Simulation summary

When GeO4Sn (010) (space group Cmmm) (13.3-Å-thick slab) is calculated with PBEsol, the VBM depth below vacuum is 7.68 eV.
Experiment gives the (110) surface of GaAs (F-43m) an ionisation energy of 5.47 eV ((110) face, 300 K, photoelectric threshold). When ZB gallium arsenide (110) (12.2-Å-thick slab) is calculated with LDA, the VBM depth below vacuum is 5.07 eV.